Within HISS, substitutional Si on the C site near the SiO<sub>2</sub>/4H-SiC(11-20) interface (0.5 Å into the 4H-SiC from interface 1, at a site bonded to 4 Si) (remark: one site in one model; includes a wider rearrangement of the stack; involves a charge that breaks a bond of the interface's own; the same calculation in HSE06 missed its lab check) is found to have a defect level (0/-2) above E<sub>V</sub> of 4H-SiC of 3.55 eV.